Computed values

Compound	Case	Method	Remark	C_Q(¹¹⁵In) [MHz]
amorphous InGaZnO4 (a-InGaZnO4)	In atom (bonded to 5 O; 3.97 Å from the defect) at an O vacancy holding one H (charge +1; as H on metal; the missing O was bonded to 1 In, 1 Ga and 2 Zn; nearest metals Ga at 1.9 Å, In at 2.3 Å, Zn at 2.6 Å, Zn at 3.1 Å and In at 3.6 Å)	HSE06 on r2SCAN geometries	such values missed their lab check, which had only other elements; a learned potential made the glass; includes a lasting rearrangement of the glass	-162